Simulation summary

| crystal | symmetry | theory | remark | formation enthalpy [eV per atom] |
|---|---|---|---|---|
| tetragonal Na2MgSiS4 | #121 | LDA+SOC | - | -1.21 |
| trigonal CaRu2O6 | #162 | DFT-r2SCAN | - | -1.56 |
| tetragonal HfZr3Cu2 | #99 | mBEEF | - | -0.17 |
| tetragonal Mg8Ir2MnCu | #89 | DFT-r2SCAN | not the ground state | -0.21 |
| monoclinic ZrTiSi2 | #11 | r2SCAN+SOC | - | -0.86 |
| hexagonal Ni6BSi2 | #189 | BLYP | doubtful: it includes the strain energy of another functional's geometry | -0.29 |
| cubic Mn2FePb | #216 | DFT-r2SCAN | not the ground state | 0.37 |
| Ge5C3 | Cm | DFT (LDA) | - | 0.62 |
| tetragonal HfCu2Si2 | #139 | DFT (LDA) | doubtful: it includes the strain energy of another functional's geometry | -0.44 |
| NaCuS | F-43m | DFT-r2SCAN | - | -0.58 |
| tetragonal BaAuAl6 | #123 | DFT-HSE06 | doubtful: it includes the strain energy of another functional's geometry | -0.35 |
| tetragonal HfNi2Cu | #139 | MACE-MPA-0 (machine-learned potential) | - | -0.37 |